Computed values

4H polytype of SiC containing 10^17.8 Al dopant atoms/cm³ after growth at 1875 °C in a 10^−1.7 bar hydrogen ambient with anion share 1
functional: our DFT code (r2SCAN)
remark: hydrogen from H2 or its compound with the anion, whichever gives it the lower chemical potential
log10 of the hole concentration in cm⁻³: 17.31
acceptor binding energy: 0.160 eV
log10 of the compensating charge density in cm⁻³: 12.54
dopant supersaturation: -1.76 eV

GaSb doped to 10^19.05 cm⁻³ with zinc and grown at 450 °C with the anion chemical potential a fraction 0.6 of the way from the anion-poor to the anion-rich limit
functional: VASP (PBEsol)
log10 of the hole concentration in cm⁻³: 19.15
acceptor binding energy: 0.0105 eV
log10 of the compensating charge density in cm⁻³: 12.2
dopant supersaturation: -0.620 eV